orthorhombic B2NP (Pmn21, no. 31) by PBEsol -> theoretical direct gap E_g,dir 0.633 eV